Relaxed structures from a DFT study of interstitial Na at the Cd core of the Frank partial of interstitial type in CdTe (F-43m)

They can include metastable forms and reference structures, such as a clean host or a free molecule. Learned potentials proposed many of the starting structures, and made any amorphous part.

The defect in the dipole's cell (Cd312NaTe312, charge +3, net moment 0.3 μB), relaxed in r2SCAN:
625
Lattice="24.1519 -24.6526 0.0031 23.9229 24.6526 -0.1369 0 0 18.5481" pbc="T T T"
Cd 33.593 0.377 -0.058
Cd 41.672 2.316 -0.095
Te 25.3 3.317 -0.054
Te 33.545 3.324 -0.072
Cd 28.015 4.24 -0.06
Cd 35.84 5.065 -0.057
Te 19.856 7.142 -0.062
Te 28.036 7.093 -0.09
Cd 22.581 8.009 -0.077
Cd 17.408 12.192 -0.072
Te 27.927 -15.611 -0.035
Cd 30.616 -14.753 -0.03
Te 14.682 -12.52 -0.002
Te 30.631 -11.934 -0.034
Cd 33.398 -11.333 -0.037
Cd 25.297 -10.848 -0.04
Te 33.366 -8.469 -0.045
Te 17.356 -8.408 -0.018
Cd 12.041 -8.161 0.007
Te 25.327 -8.008 -0.041
Cd 36.143 -7.954 -0.02
Cd 19.934 -7.156 -0.032
Cd 28.026 -7.108 -0.045
Te 12.214 -5.332 0.042
Cd 6.762 -5.112 0.004
Te 36.074 -5.029 0.028
Te 19.956 -4.297 -0.03
Te 28.066 -4.255 -0.048
Cd 22.63 -3.299 -0.036
Te 6.72 -2.292 -0.007
Te 30.878 -0.525 -0.005
Te 22.615 -0.444 -0.04
Cd 17.047 0.325 -0.036
Cd 25.333 0.467 -0.035
Te 17.006 3.335 0.018
Cd 19.735 4.258 -0.036
Te 11.849 8.575 0.021
Cd 14.688 8.783 -0.031
Te 14.628 11.66 -0.049
Cd 11.817 5.816 0.297
Cd 37.752 1.985 1.107
Cd 40.639 -1.321 2.019
Te 8.084 1.553 1.998
Na 37.517 -3.037 2.09
Te 43.199 -2.359 2.118
Cd 13.661 -1.033 2.089
Cd 45.504 2.406 2.13
Cd 39.948 5.779 2.15
Cd 34.546 8.69 2.147
Cd 24.149 23.231 2.145
Te 40.206 -5.762 2.171
Cd 42.984 -5.168 2.162
Te 16 -4.678 2.227
Cd 8.062 -1.243 2.22
Te 40.364 1.433 2.218
Cd 5.381 2.396 2.171
Te 12.849 4.123 2.235
Cd 32.116 4.292 2.235
Te 37.389 4.513 2.238
Te 23.952 7.079 2.242
Te 32.098 7.187 2.202
Cd 26.654 8.017 2.227
Te 26.722 10.866 2.207
Te 18.639 11.083 2.242
Te 34.682 11.533 2.173
Cd 21.372 11.857 2.224
Cd 29.385 11.887 2.191
Te 21.412 14.698 2.199
Te 29.452 14.741 2.179
Cd 24.105 15.594 2.188
Cd 16.081 16.047 2.217
Cd 32.034 15.95 2.176
Te 24.109 18.429 2.165
Cd 26.762 19.41 2.169
Te 24.208 -23.254 2.267
Te 21.381 -19.44 2.289
Cd 24.014 -18.421 2.284
Te 16.004 -16.062 2.305
Te 31.92 -15.739 2.28
Te 23.952 -15.6 2.284
Cd 18.608 -14.896 2.291
Cd 26.613 -14.642 2.279
Te 34.682 -12.329 2.309
Te 18.651 -12.067 2.294
Te 26.614 -11.815 2.283
Cd 13.28 -11.748 2.316
Cd 29.312 -10.959 2.284
Cd 21.265 -10.921 2.284
Te 37.43 -9.035 2.287
Te 13.422 -8.908 2.343
Te 21.304 -8.076 2.284
Te 29.32 -8.122 2.282
Cd 15.943 -7.534 2.268
Cd 32.069 -7.451 2.279
Cd 23.973 -7.077 2.282
Te 8.219 -5.871 2.298
Te 31.922 -4.559 2.285
Te 24.016 -4.228 2.278
Cd 18.557 -3.387 2.29
Cd 26.714 -3.306 2.282
Te 2.855 -2.405 2.308
Te 34.911 -0.936 2.345
Te 18.498 -0.504 2.288
Te 26.75 -0.455 2.283
Cd 21.203 0.479 2.275
Cd 29.464 0.451 2.306
Te 21.155 3.338 2.28
Te 29.43 3.308 2.26
Cd 23.891 4.228 2.267
Cd 15.637 4.598 2.26
Te 5.051 5.207 2.263
Cd 7.696 6.106 2.274
Te 15.83 7.52 2.275
Cd 18.585 8.22 2.256
Cd 13.337 12.736 2.273
Cd 10.789 -4.611 2.36
Cd 34.597 -3.937 2.366
Cd 10.531 9.495 2.37
Te 10.869 -1.777 2.477
Cd 37.046 0.001 4.087
Te 39.173 -1.995 4.394
Cd 11.778 5.497 4.438
Cd 25.513 -22.232 4.543
Cd 44.445 -1.401 4.451
Te 4.008 1.442 4.473
Te 44.288 1.399 4.462
Cd 8.979 2.367 4.526
Te 41.377 5.09 4.481
Te 28.037 7.093 4.544
Te 35.957 7.928 4.466
Cd 30.706 8.112 4.518
Cd 38.486 9.29 4.484
Te 22.677 10.862 4.54
Te 30.757 10.982 4.509
Cd 25.369 11.793 4.525
Cd 33.285 12.322 4.494
Te 25.427 14.638 4.504
Te 17.371 15.01 4.526
Cd 28.088 15.633 4.497
Cd 20.125 15.69 4.516
Te 20.128 18.516 4.476
Te 28.107 18.475 4.477
Cd 22.817 19.405 4.482
Te 22.899 22.238 4.465
Te 25.301 -19.411 4.594
Cd 20.079 -18.513 4.617
Cd 27.943 -18.435 4.586
Te 20.001 -15.706 4.612
Te 27.924 -15.616 4.592
Cd 30.608 -14.75 4.581
Cd 22.635 -14.649 4.606
Te 14.691 -12.524 4.625
Te 30.633 -11.929 4.6
Te 22.626 -11.82 4.607
Cd 33.392 -11.292 4.629
Cd 17.25 -11.226 4.601
Cd 25.297 -10.848 4.606
Te 9.5 -9.489 4.637
Te 17.335 -8.382 4.586
Te 33.371 -8.439 4.613
Te 25.328 -8.008 4.605
Cd 36.15 -7.918 4.598
Cd 19.929 -7.17 4.602
Cd 28.027 -7.11 4.61
Cd 6.793 -5.081 4.593
Te 36.11 -5.001 4.598
Cd 38.989 -4.822 4.587
Te 19.964 -4.31 4.59
Te 28.06 -4.256 4.617
Cd 14.689 -3.94 4.621
Cd 22.635 -3.3 4.594
Te 6.838 -2.25 4.562
Cd 4.158 -1.375 4.598
Te 30.862 -0.529 4.634
Te 22.623 -0.446 4.586
Cd 17.109 0.428 4.616
Cd 33.565 0.392 4.617
Cd 25.339 0.466 4.599
Cd 41.65 2.306 4.583
Te 25.305 3.316 4.585
Te 33.541 3.331 4.558
Te 16.961 3.377 4.579
Cd 28.018 4.241 4.577
Cd 19.719 4.259 4.59
Cd 35.833 5.086 4.572
Te 8.972 5.171 4.596
Te 19.856 7.142 4.576
Cd 22.582 8.008 4.562
Te 11.833 8.34 4.623
Cd 14.642 8.749 4.578
Te 14.594 11.622 4.593
Cd 17.375 12.166 4.551
Cd 12.022 -8.128 4.664
Te 12.136 -5.293 4.742
Cd 30.774 -3.406 4.659
Te 14.591 -1.084 4.674
Te 11.722 1.768 4.94
Cd 11.585 -1.089 5.094
Cd 37.718 2.038 5.674
Cd 43.023 -5.174 6.813
Te 43.171 -2.361 6.765
Cd 40.604 -1.336 6.779
Te 7.683 1.395 6.791
Cd 45.57 2.398 6.764
Cd 39.942 5.795 6.793
Te 32.094 7.189 6.838
Cd 34.545 8.685 6.789
Te 26.723 10.865 6.844
Te 34.682 11.527 6.811
Cd 29.385 11.886 6.828
Te 21.414 14.694 6.831
Te 29.445 14.739 6.818
Cd 24.108 15.593 6.821
Cd 16.079 15.994 6.85
Cd 32.019 15.962 6.811
Te 24.124 18.43 6.794
Cd 26.782 19.413 6.792
Cd 24.18 23.247 6.765
Te 24.284 -23.235 6.887
Te 21.395 -19.448 6.928
Te 29.206 -19.398 6.917
Cd 24.022 -18.417 6.911
Te 15.997 -16.047 6.945
Te 31.904 -15.699 6.911
Te 23.968 -15.595 6.919
Cd 18.6 -14.879 6.924
Cd 26.631 -14.636 6.916
Te 34.686 -12.376 6.924
Te 18.638 -12.049 6.925
Cd 13.285 -11.771 6.943
Te 26.635 -11.805 6.92
Cd 21.258 -10.918 6.926
Cd 29.333 -10.931 6.92
Te 37.417 -9.027 6.914
Te 21.298 -8.072 6.924
Te 29.367 -8.089 6.922
Cd 15.973 -7.6 6.936
Cd 32.106 -7.338 6.932
Cd 23.968 -7.073 6.922
Te 8.16 -5.86 6.942
Te 40.264 -5.824 6.862
Te 16.087 -4.752 6.923
Te 32.158 -4.462 6.924
Te 24.001 -4.224 6.923
Cd 18.602 -3.373 6.909
Cd 26.698 -3.305 6.938
Te 2.887 -2.398 6.902
Cd 8.077 -1.417 6.947
Te 18.54 -0.496 6.913
Te 26.741 -0.453 6.926
Cd 21.231 0.485 6.905
Te 40.295 1.426 6.873
Cd 5.077 2.447 6.871
Te 21.149 3.344 6.908
Te 29.428 3.31 6.898
Cd 23.885 4.23 6.9
Cd 32.112 4.296 6.871
Te 37.379 4.532 6.872
Cd 7.714 6.162 6.902
Te 23.957 7.08 6.879
Te 15.806 7.509 6.911
Cd 26.658 8.017 6.863
Cd 18.58 8.22 6.892
Cd 10.535 9.428 6.915
Te 18.629 11.08 6.871
Cd 21.366 11.852 6.855
Cd 13.329 12.748 6.912
Te 13.436 -8.934 6.962
Cd 34.93 -3.782 6.966
Te 34.942 -0.826 6.972
Cd 29.458 0.452 6.951
Cd 15.904 4.554 6.97
Cd 10.684 -4.53 7.065
Te 12.977 4.747 7.095
Te 10.751 -1.766 7.597
Te 12.026 2.163 7.646
Cd 37.105 -0.017 8.684
Te 14.53 -0.909 8.817
Cd 9.225 2.532 8.794
Te 39.073 -2.067 9.012
Cd 14.661 -3.749 9.146
Cd 44.456 -1.413 9.086
Te 44.294 1.393 9.072
Te 41.383 5.096 9.114
Te 35.958 7.926 9.108
Cd 38.482 9.3 9.13
Te 30.757 10.983 9.146
Cd 33.282 12.327 9.127
Te 25.417 14.631 9.142
Cd 28.077 15.621 9.137
Te 20.16 18.52 9.125
Te 28.078 18.46 9.123
Cd 22.846 19.413 9.114
Te 22.92 22.246 9.083
Cd 25.46 -22.217 9.245
Te 25.29 -19.399 9.237
Cd 20.086 -18.505 9.245
Cd 27.932 -18.426 9.238
Te 20.001 -15.7 9.24
Te 27.926 -15.609 9.241
Cd 30.614 -14.753 9.247
Cd 22.638 -14.65 9.236
Te 30.626 -11.934 9.242
Te 22.634 -11.82 9.239
Cd 33.391 -11.334 9.243
Cd 25.304 -10.843 9.237
Te 33.354 -8.473 9.238
Te 25.339 -8.003 9.236
Cd 36.127 -7.948 9.245
Cd 19.934 -7.155 9.245
Cd 28.038 -7.099 9.238
Cd 38.892 -4.869 9.157
Te 19.955 -4.296 9.247
Te 28.107 -4.247 9.238
Cd 30.838 -3.412 9.244
Cd 22.629 -3.298 9.247
Te 22.614 -0.442 9.236
Cd 17.047 0.326 9.238
Cd 33.557 0.411 9.229
Cd 25.332 0.469 9.245
Te 3.938 1.429 9.223
Cd 41.657 2.313 9.188
Te 25.3 3.318 9.221
Te 33.534 3.347 9.198
Cd 28.015 4.241 9.215
Cd 19.736 4.258 9.237
Cd 35.83 5.084 9.217
Te 9.05 5.27 9.212
Te 19.856 7.142 9.209
Te 28.035 7.094 9.184
Cd 22.581 8.009 9.195
Cd 30.704 8.113 9.157
Cd 14.687 8.784 9.243
Te 22.671 10.861 9.175
Te 14.626 11.661 9.225
Cd 25.364 11.786 9.162
Cd 17.409 12.181 9.197
Te 17.388 15.018 9.171
Cd 20.141 15.695 9.151
Te 14.681 -12.516 9.272
Cd 17.253 -11.249 9.256
Te 9.501 -9.486 9.262
Te 17.356 -8.406 9.258
Cd 12.041 -8.16 9.28
Te 12.213 -5.331 9.315
Cd 6.764 -5.113 9.276
Te 36.074 -5.05 9.267
Te 6.723 -2.292 9.267
Cd 4.067 -1.388 9.253
Te 30.863 -0.526 9.27
Te 17.006 3.335 9.292
Te 11.848 8.572 9.295
Cd 11.818 5.813 9.571
Cd 37.758 2.002 10.342
Cd 40.555 -1.388 11.303
Te 8.088 1.553 11.272
Te 40.253 -5.812 11.45
Cd 43.012 -5.167 11.439
Te 43.157 -2.355 11.392
Cd 13.663 -1.033 11.364
Cd 5.386 2.397 11.445
Cd 45.503 2.405 11.404
Cd 39.938 5.78 11.425
Cd 34.541 8.698 11.424
Te 34.68 11.54 11.448
Te 24.119 18.427 11.438
Cd 26.771 19.409 11.443
Cd 24.153 23.233 11.419
Te 24.208 -23.253 11.542
Cd 15.941 -7.532 11.542
Te 15.997 -4.676 11.501
Cd 8.066 -1.244 11.494
Cd 21.202 0.482 11.55
Te 40.343 1.394 11.491
Te 29.428 3.311 11.535
Te 12.849 4.12 11.509
Cd 23.892 4.23 11.543
Cd 32.11 4.304 11.514
Te 37.377 4.509 11.509
Cd 15.637 4.598 11.534
Te 5.052 5.207 11.537
Cd 7.697 6.104 11.548
Te 23.952 7.081 11.517
Te 32.094 7.196 11.477
Te 15.829 7.52 11.548
Cd 26.654 8.017 11.502
Cd 18.585 8.215 11.529
Te 26.722 10.866 11.481
Te 18.639 11.076 11.513
Cd 21.371 11.853 11.497
Cd 29.385 11.887 11.466
Cd 13.335 12.742 11.546
Te 21.415 14.693 11.471
Te 29.452 14.741 11.453
Cd 24.107 15.591 11.462
Cd 32.034 15.95 11.45
Cd 16.082 16.013 11.487
Te 21.389 -19.439 11.565
Cd 24.02 -18.412 11.558
Te 16 -16.061 11.579
Te 31.92 -15.74 11.554
Te 23.96 -15.59 11.558
Cd 18.606 -14.896 11.565
Cd 26.62 -14.624 11.554
Te 34.681 -12.333 11.584
Te 18.653 -12.066 11.568
Te 26.634 -11.795 11.557
Cd 13.278 -11.745 11.591
Cd 21.268 -10.919 11.558
Cd 29.332 -10.917 11.557
Te 37.422 -9.033 11.557
Te 13.421 -8.905 11.617
Te 21.31 -8.074 11.558
Te 29.369 -8.078 11.556
Cd 32.115 -7.338 11.552
Cd 23.98 -7.074 11.557
Te 8.219 -5.872 11.572
Cd 10.789 -4.611 11.634
Te 32.159 -4.46 11.559
Te 24.029 -4.224 11.552
Cd 34.933 -3.785 11.605
Cd 18.553 -3.385 11.564
Cd 26.733 -3.307 11.558
Te 2.857 -2.405 11.582
Te 34.949 -0.815 11.591
Te 18.497 -0.502 11.563
Te 26.751 -0.454 11.559
Cd 29.467 0.453 11.588
Te 21.155 3.341 11.555
Cd 10.532 9.492 11.645
Te 10.871 -1.777 11.752
Cd 37.118 -0.019 13.302
Te 39.086 -2.064 13.621
Cd 38.889 -4.865 13.74
Cd 44.433 -1.415 13.714
Te 4.012 1.442 13.746
Te 44.276 1.39 13.727
Te 41.377 5.088 13.749
Cd 11.778 5.494 13.712
Te 35.957 7.931 13.739
Te 22.893 22.237 13.732
Cd 25.518 -22.23 13.814
Te 6.841 -2.251 13.835
Cd 41.635 2.304 13.84
Cd 8.981 2.365 13.801
Te 33.536 3.346 13.835
Cd 35.826 5.093 13.849
Te 28.037 7.094 13.82
Cd 22.582 8.008 13.837
Cd 30.705 8.113 13.798
Cd 38.485 9.296 13.759
Te 22.676 10.862 13.815
Te 30.756 10.983 13.786
Cd 25.368 11.792 13.8
Cd 17.376 12.149 13.827
Cd 33.284 12.323 13.771
Te 25.428 14.637 13.779
Te 17.375 14.988 13.8
Cd 28.089 15.633 13.772
Cd 20.124 15.682 13.788
Te 20.149 18.508 13.75
Te 28.109 18.475 13.754
Cd 22.833 19.403 13.756
Te 25.303 -19.41 13.867
Cd 20.08 -18.512 13.886
Cd 27.944 -18.435 13.859
Te 20.001 -15.706 13.885
Te 27.921 -15.616 13.866
Cd 30.604 -14.753 13.852
Cd 22.637 -14.646 13.879
Te 14.691 -12.52 13.898
Te 30.624 -11.932 13.873
Te 22.632 -11.817 13.88
Cd 33.381 -11.299 13.898
Cd 17.251 -11.224 13.874
Cd 25.303 -10.842 13.878
Te 9.499 -9.488 13.913
Te 17.336 -8.38 13.859
Te 33.353 -8.449 13.879
Cd 12.021 -8.127 13.939
Te 25.342 -8.002 13.877
Cd 36.13 -7.942 13.877
Cd 19.93 -7.168 13.874
Cd 28.041 -7.098 13.876
Cd 6.795 -5.082 13.868
Te 36.076 -5.043 13.917
Te 19.964 -4.309 13.862
Te 28.107 -4.246 13.878
Cd 14.687 -3.94 13.896
Cd 30.839 -3.414 13.874
Cd 22.635 -3.298 13.861
Cd 4.162 -1.375 13.87
Te 14.592 -1.084 13.949
Te 30.872 -0.527 13.908
Te 22.623 -0.444 13.86
Cd 17.109 0.43 13.89
Cd 33.57 0.405 13.854
Cd 25.34 0.468 13.873
Te 25.306 3.318 13.86
Te 16.961 3.378 13.853
Cd 28.02 4.242 13.853
Cd 19.719 4.26 13.865
Te 8.972 5.17 13.871
Te 19.855 7.143 13.853
Te 11.832 8.336 13.897
Cd 14.64 8.748 13.851
Te 14.591 11.62 13.866
Te 12.135 -5.293 14.017
Te 11.723 1.767 14.217
Cd 11.586 -1.09 14.369
Cd 37.741 2.03 14.927
Cd 40.597 -1.353 15.862
Te 40.268 -5.842 16.022
Te 43.167 -2.363 16.038
Cd 45.57 2.398 16.019
Cd 24.18 23.247 16.028
Cd 43.026 -5.175 16.071
Te 7.684 1.394 16.066
Te 40.308 1.403 16.14
Cd 5.079 2.446 16.145
Te 37.38 4.519 16.137
Cd 39.938 5.795 16.056
Te 32.096 7.187 16.116
Cd 26.657 8.017 16.139
Cd 34.547 8.682 16.067
Te 26.722 10.866 16.119
Te 34.683 11.525 16.086
Cd 21.366 11.851 16.131
Cd 29.384 11.886 16.104
Te 21.414 14.693 16.106
Te 29.445 14.739 16.094
Cd 24.108 15.593 16.096
Cd 16.081 15.978 16.12
Cd 32.018 15.962 16.088
Te 24.126 18.43 16.075
Cd 26.783 19.413 16.069
Te 24.284 -23.236 16.153
Te 21.396 -19.448 16.197
Te 29.206 -19.399 16.19
Cd 24.022 -18.417 16.183
Te 15.996 -16.048 16.217
Te 31.903 -15.7 16.182
Te 23.968 -15.595 16.192
Cd 18.599 -14.88 16.197
Cd 26.631 -14.635 16.191
Te 34.685 -12.379 16.192
Te 18.638 -12.05 16.197
Cd 13.284 -11.771 16.218
Te 26.635 -11.804 16.194
Cd 21.259 -10.918 16.197
Cd 29.333 -10.93 16.195
Te 37.418 -9.033 16.195
Te 13.436 -8.935 16.236
Te 21.299 -8.072 16.195
Te 29.369 -8.087 16.194
Cd 15.973 -7.6 16.209
Cd 32.109 -7.333 16.194
Cd 23.969 -7.072 16.189
Te 8.16 -5.86 16.219
Te 16.088 -4.752 16.196
Te 32.163 -4.457 16.196
Te 24.003 -4.223 16.186
Cd 34.935 -3.766 16.244
Cd 18.602 -3.372 16.181
Cd 26.701 -3.304 16.18
Te 2.888 -2.398 16.172
Cd 8.077 -1.418 16.222
Te 34.977 -0.814 16.224
Te 18.54 -0.496 16.187
Te 26.747 -0.452 16.197
Cd 21.23 0.485 16.178
Cd 29.466 0.452 16.221
Te 21.149 3.345 16.183
Te 29.431 3.31 16.174
Cd 23.885 4.231 16.174
Cd 32.117 4.293 16.157
Cd 15.904 4.554 16.245
Cd 7.713 6.16 16.176
Te 23.956 7.081 16.154
Te 15.806 7.509 16.185
Cd 18.58 8.22 16.17
Cd 10.534 9.426 16.188
Te 18.628 11.08 16.153
Cd 13.328 12.741 16.188
Cd 10.684 -4.53 16.341
Te 12.977 4.747 16.371
Te 10.752 -1.766 16.872
Te 12.026 2.164 16.923
Cd 37.155 0.053 17.901
Te 14.53 -0.911 18.091
Cd 9.224 2.533 18.07
Te 39.154 -2.049 18.248
Cd 38.96 -4.89 18.291
Cd 44.467 -1.406 18.346
Te 44.307 1.397 18.337
Cd 14.663 -3.751 18.421
Te 41.38 5.096 18.376
Te 35.963 7.912 18.381
Cd 30.705 8.111 18.434
Cd 38.482 9.294 18.405
Te 30.758 10.981 18.422
Cd 25.363 11.787 18.437
Cd 33.283 12.325 18.403
Te 25.416 14.631 18.418
Cd 28.076 15.622 18.411
Cd 20.142 15.699 18.424
Te 20.144 18.524 18.398
Te 28.076 18.461 18.4
Cd 22.834 19.414 18.389
Te 22.927 22.246 18.35
Cd 25.456 -22.22 18.515
Te 25.288 -19.401 18.51
Cd 20.083 -18.508 18.514
Cd 27.93 -18.428 18.511
Te 19.999 -15.702 18.512
Cd 22.636 -14.653 18.509
Te 22.628 -11.823 18.512
Cd 17.252 -11.251 18.528
Te 9.502 -9.488 18.537
Cd 30.78 -3.398 18.457
Cd 4.063 -1.388 18.526
Te 3.935 1.428 18.495
Te 9.05 5.271 18.487
Te 22.671 10.862 18.451
Te 17.386 15.032 18.454
